{"compound": "BeAs2", "space_group": "C2/c", "method": "r2SCAN meta-GGA", "calculated direct band gap [eV]": 0.63}
{"compound": "skutterudite CeOs4P12", "method": "r2SCAN meta-GGA", "calculated direct band gap [eV]": 0.27, "calculated SOC-corrected band gap [eV]": 0.15, "lab value": "optical gap = 0.3 eV (filled skutterudite, optical)"}
{"compound": "orthorhombic CsAgCl2", "method": "r²SCAN+rVV10", "calculated direct band gap [eV]": 3.24}
{"compound": "cubic Ca3Cr2Ti3O12", "space_group": "Ia-3d", "method": "r²SCAN+U", "calculated direct band gap [eV]": 3.14}